crystal & symmetry & system & method & remark & result \\
\hline
CuAu-I ordered InGaAs2 & P-4m2 & In on As's site, an ordered alloy, in its lowest form at each charge & HSE06 & the spin is unsure; a charge isn't stable at this strain; not checked against measurements & change in formation energy at -2% biaxial strain in the (001) plane (charge +2, Fermi level at the valence band top) 345 meV; change in formation energy at -1% strain under uniaxial stress along [100] of the tetragonal cell in the most favourable orientation (charge +2, Fermi level at the valence band top) 87 meV \\
rhombohedral perovskite LAO & - & N_O–Mg_Al center, most favourable atomic arrangement for each defect charge & HSE06 & rough, as the host's stress is far from linear; it may have changed its form; not checked against measurements & change in formation energy at -2% biaxial strain in the (001) plane (charge +2, Fermi level at the valence band top) 1012 meV \\